Simulation summary

Q: What does optB88-vdW//rev-vdW-DF2 give for Si/Ti-terminated Ti$_{5}$Si$_{3}$(0001) with adsorbed cyclo-CH$_{2}$CH$_{2}$CH$_{2}$CH$_{2}$CH$_{2}$CH (remark: the same calculation in rev-vdW-DF2 missed its lab check; the program warned about an electronic state)?
A: The formation energy relative to CH$_{4}$(g) and H$_{2}$(g) is 2.79 eV.

Q: What does HISS give for a Ge vacancy near the interface of coherently strained Si$_{0.5}$Ge$_{0.5}$ on a Si(001) substrate (E$_{F}$ at the VBM of Si$_{0.5}$Ge$_{0.5}$, vs. Ge, 7.7 Å into the Si$_{0.5}$Ge$_{0.5}$ from interface 1, site bonded to 3 Ge + 1 Si) (remark: one site in one model; not checked against measurements)?
A: The defect formation energy E$_{f}$ for q = +1 is 3.88 eV.